Simulation summary

Crystal	Symmetry	Method	Remark	Energy of formation [eV per atom]
Sc5Sb4S	I4/mmm	r²SCAN	-	-1.29
Y₂RhSi₂	No. 12	HSE	doubtful: it includes the strain energy of another functional's geometry	-1.12